Simulation summary

At the r2SCAN+rVV10 level, C5H11Cl2O3V (P-1) shows a me* (DOS) of 12 m_0, a NC (300 K) of 1.1e+21 per cm³, a spacing of the two lowest CBs of 0.11 eV, a hole eff. mass of 16 m_0, an effective hole mass for density of states calculations of 16 m_0 and a Nv at 300 K of 1.5e+21 per cm³.

At the r2SCAN+rVV10 level, Cs3Pr2SmTe6 (C2/m, #12) shows a me* (DOS) of 1.2 m_0, a NC (300 K) of 3.4e+19 per cm³, a spacing of the two lowest CBs of 0.29 eV, a hole eff. mass of 0.58 m_0, an effective hole mass for density of states calculations of 1.1 m_0 and a Nv at 300 K of 2.9e+19 per cm³.

According to r2SCAN+rVV10, LaBiTe (Pnma, #62) has a me* (DOS) of 0.45 m_0, a NC (300 K) of 7.7e+18 per cm³, a spacing of the two lowest CBs of 0.57 eV, a hole eff. mass of 0.41 m_0, an effective hole mass for density of states calculations of 0.67 m_0 and a Nv at 300 K of 1.4e+19 per cm³.

At the r2SCAN+U level, Cs3Rb2VF9 (P-1, #2) shows a me* (DOS) of 24 m_0, a NC (300 K) of 2.9e+21 per cm³, an energy separation to the next conduction band of the same spin of 0.00 eV, an energy distance to the bottom of the conduction band of opposite spin of 0.71 eV, an effective hole mass for density of states calculations of 17 m_0 and a Nv at 300 K of 1.7e+21 per cm³.

According to DFT-r2SCAN, Nb3Cl7 (Cmce) has a me* (DOS) of 16 m_0, a NC (300 K) of 1.6e+21 per cm³, a spacing of the two lowest CBs of 0.00 eV, a hole eff. mass of 15 m_0, an effective hole mass for density of states calculations of 13 m_0 and a Nv at 300 K of 1.2e+21 per cm³.

At the DFT-r2SCAN level, Zn2SnO4 (Cmmm) shows a me* (DOS) of 0.21 m_0, a NC (300 K) of 2.4e+18 per cm³, a spacing of the two lowest CBs of 4.58 eV, a hole eff. mass of 2.6 m_0, an effective hole mass for density of states calculations of 7.7 m_0 and a Nv at 300 K of 5.3e+20 per cm³.

At the r2SCAN+rVV10 level, TiHSeCl (R3m, #160) shows a me* (DOS) of 5.3 m_0, a NC (300 K) of 3.1e+20 per cm³, a spacing of the two lowest CBs of 0.19 eV, a hole eff. mass of 0.89 m_0, an effective hole mass for density of states calculations of 3.3 m_0 and a Nv at 300 K of 1.5e+20 per cm³.

At the DFT-r2SCAN level, KCeNiS3 (Cmcm) shows a me* (DOS) of 6.3 m_0, a NC (300 K) of 4e+20 per cm³, an energy separation to the next conduction band of the same spin of 0.00 eV, an energy distance to the bottom of the conduction band of opposite spin of 0.41 eV, a hole eff. mass of 4.3 m_0 and an effective hole mass for density of states calculations of 4.9 m_0.

According to DFT-r2SCAN, K3LaBi2O6 (P-3m1, #164) has a me* (DOS) of 1.5 m_0, a NC (300 K) of 4.6e+19 per cm³, a spacing of the two lowest CBs of 0.74 eV, a hole eff. mass of 3.6 m_0, an effective hole mass for density of states calculations of 10 m_0 and a Nv at 300 K of 8.1e+20 per cm³.

At the r2SCAN+U level, RbK2VF5 (Immm) shows a me* (DOS) of 0.58 m_0, a NC (300 K) of 1.1e+19 per cm³, an energy separation to the next conduction band of the same spin of 1.82 eV, an effective hole mass for density of states calculations of 39 m_0, a Nv at 300 K of 6e+21 per cm³ and an energy separation to the next valence band of the same spin of 0.02 eV.

According to DFT-r2SCAN, Rb2ZrSi2O7 (P2_1/m, #11) has a me* (DOS) of 1.4 m_0, a NC (300 K) of 4.3e+19 per cm³, a spacing of the two lowest CBs of 0.14 eV, a hole eff. mass of 2.4 m_0, an effective hole mass for density of states calculations of 3.6 m_0 and a Nv at 300 K of 1.7e+20 per cm³.

At the DFT-r2SCAN level, Al4CO4 (Cmc2_1, #36) shows a me* (DOS) of 0.40 m_0, a NC (300 K) of 6.3e+18 per cm³, a spacing of the two lowest CBs of 1.64 eV, a hole eff. mass of 9.0 m_0, an effective hole mass for density of states calculations of 19 m_0 and a Nv at 300 K of 2.1e+21 per cm³.

At the r2SCAN+U+rVV10 level, KMnRhCl6 (P312, #149) shows a me* (DOS) of 8.6 m_0, a NC (300 K) of 6.3e+20 per cm³, an energy separation to the next conduction band of the same spin of 0.05 eV, an energy distance to the bottom of the conduction band of opposite spin of 0.00 eV, a hole eff. mass of 9.1 m_0 and an effective hole mass for density of states calculations of 8.8 m_0.

According to DFT-r2SCAN, SrHgRuO5 (P63/m) has a me* (DOS) of 14 m_0, a NC (300 K) of 1.3e+21 per cm³, an energy separation to the next conduction band of the same spin of 0.00 eV, an effective hole mass for density of states calculations of 12 m_0, a Nv at 300 K of 9.9e+20 per cm³ and an energy separation to the next valence band of the same spin of 0.00 eV.

At the DFT-r2SCAN level, AlAmTeO6 (P-31c, #163) shows a me* (DOS) of 15 m_0, a NC (300 K) of 1.4e+21 per cm³, an energy separation to the next conduction band of the same spin of 0.00 eV, an energy distance to the bottom of the conduction band of opposite spin of 1.48 eV, a hole eff. mass of 7.6 m_0 and an effective hole mass for density of states calculations of 12 m_0.

At the r2SCAN+U level, K2SrV3F12 (C2/m) shows a me* (DOS) of 10 m_0, a NC (300 K) of 8.3e+20 per cm³, an energy separation to the next conduction band of the same spin of 0.00 eV, an energy distance to the bottom of the conduction band of opposite spin of 1.80 eV, a hole eff. mass of 3.5 m_0 and an effective hole mass for density of states calculations of 3.4 m_0.

At the r2SCAN+rVV10 level, Rb2Na2SeS (P4mm, #99) shows a me* (DOS) of 0.28 m_0, a NC (300 K) of 3.7e+18 per cm³, a spacing of the two lowest CBs of 1.11 eV, a hole eff. mass of 2.1 m_0, an effective hole mass for density of states calculations of 4.0 m_0 and a Nv at 300 K of 2e+20 per cm³.

According to r2SCAN+U, Rb2LiMoF6 (Fm-3m, #225) has a me* (DOS) of 18 m_0, a NC (300 K) of 1.9e+21 per cm³, an energy separation to the next conduction band of the same spin of 0.00 eV, a hole eff. mass of 8.6 m_0, an effective hole mass for density of states calculations of 8.7 m_0 and a Nv at 300 K of 6.4e+20 per cm³.

At the DFT-r2SCAN level, Na2Cr2SnSe6 (C2/m, #12) shows a me* (DOS) of 2.3 m_0, a NC (300 K) of 8.7e+19 per cm³, an energy separation to the next conduction band of the same spin of 0.00 eV, a hole eff. mass of 1.0 m_0, an effective hole mass for density of states calculations of 2.1 m_0 and a Nv at 300 K of 7.7e+19 per cm³.

At the r2SCAN+U level, MnCrSnO6 (P4_2nm, #102) shows a me* (DOS) of 17 m_0, a NC (300 K) of 1.8e+21 per cm³, an energy separation to the next conduction band of the same spin of 0.00 eV, a hole eff. mass of 8.9 m_0, an effective hole mass for density of states calculations of 5.5 m_0 and a Nv at 300 K of 3.2e+20 per cm³.

At the r2SCAN+rVV10 level, C16H6AuCuF10N2 (P1) shows a me* (DOS) of 1.4 m_0, a NC (300 K) of 4.1e+19 per cm³, a spacing of the two lowest CBs of 0.58 eV, a hole eff. mass of 2.1 m_0, an effective hole mass for density of states calculations of 6.3 m_0 and a Nv at 300 K of 3.9e+20 per cm³.

According to DFT-r2SCAN, In2GeS4 (Pnma, #62) has a me* (DOS) of 0.30 m_0, a NC (300 K) of 4.1e+18 per cm³, a spacing of the two lowest CBs of 0.46 eV, a hole eff. mass of 0.90 m_0, an effective hole mass for density of states calculations of 0.96 m_0 and a Nv at 300 K of 2.3e+19 per cm³.

According to r2SCAN+U, Ca2BiCrO6 (Cmc2_1, #36) has a me* (DOS) of 6.4 m_0, a NC (300 K) of 4.1e+20 per cm³, an energy separation to the next conduction band of the same spin of 0.00 eV, an energy distance to the bottom of the conduction band of opposite spin of 0.90 eV, a hole eff. mass of 12 m_0 and an effective hole mass for density of states calculations of 6.2 m_0.

According to r2SCAN+rVV10, C32H28Cl2CuN4O2 (P-1, #2) has a me* (DOS) of 7.9 m_0, a NC (300 K) of 5.5e+20 per cm³, an energy separation to the next conduction band of the same spin of 0.00 eV, an energy distance to the bottom of the conduction band of opposite spin of 0.00 eV, a hole eff. mass of 22 m_0 and an effective hole mass for density of states calculations of 8.7 m_0.